As measured, unstrained SiO2 (amorphous, fused silica) has a band gap of 8.9 eV. Within rVV10, SiO2 in P6222 (-1% biaxial strain in the (10-10) plane) is found to have a computed band gap of 5.32 eV.
VWN2 in Pmm2 (-1.6% uniaxial strain along [001]) was studied in PBE, where its volume equals 9.4 Å³/atom.
Sr2HfSnO6 in P4/mmm (at 6 GPa) was studied in PET-MAD-S 1.6 (machine-learned potential), where its volume equals 13.2 Å³/atom.
ordered SnS1.5Se0.5 in #44 (uniaxially strained by -1.2% along [100]) was studied in r2SCAN, where its longest distance from Sn to its first shell of neighbours equals 2.700 Å and its mean transverse strain equals 0.268 %.
Experiment gives HfSi (Pnma) a formation enthalpy of -0.73719 eV/atom. HfSi in #65 (Cmmm starting structure) was studied in PBE, where its energy of formation equals -0.46 eV/atom.
In experiments on unstrained CdS (wurtzite, zincblende), the electron mass is 0.21 m_e (300 K). zinc-blende CdS (under biaxial strain of -0.75% in the (110) plane) was studied in GLLB-SC, where its mean electron mass equals 0.17 m_e.
Ca2HfSnO6 in C2/m (on the lattice of Sr2HfSnO6) was studied in r2SCAN, where its mean distance to the nearest neighbour equals 2.160 Å and its mean distance from the Ca site to its 5 nearest neighbours equals 2.475 Å.
Sn2Pb7Si in R3m was studied in PBEsol (remark: doubtful: it includes the strain energy of another functional's geometry), where its energy of formation equals 0.33 eV/atom.
Within PBE, ordered InGa0.5Al0.5O3 in #187 (+1% equibiaxial strain in (0001), other strain components zero) is found to have a static permittivity of 12.5.
Nb6SiAs in #200 was studied in MACE-MPA-0 (machine-learned potential) (remark: without LO-TO splitting), where its top optical phonon equals 264 cm-1.
Within MACE-MPA-0 (machine-learned potential), ScMo2Cr in #10 (under biaxial strain of -2% in the (100) plane) is found to have an energy relative to the unstrained cell of 9.491 meV/atom and a mean in-plane stress, positive in tension of -4.886 GPa.
ordered K0.5Li0.5NbSe2 in #164 was studied in PBE, where its mean electron mass equals 0.78 m_e.
Within HSE06@PBE, Ge4N4OS in #8 (under uniaxial strain of +2% in the [010] direction, other dimensions fixed) is found to have a computed band gap of 4.00 eV.
Within PBE, Ru3NiGeSi2 in #62 is found to have a lattice constant a of 5.096 Å, a lattice constant b of 4.068 Å and a lattice constant c of 17.40 Å.
Within WC, a nanosheet of Sb2SeTe2 is found to have a hole mass (harmonic mean over directions) of 0.528 m_e.
Within PBEsol, CdSiN2 in #8 (at the lattice parameters of MnSiN2) is found to have a mean electron mass of 0.13 m_e.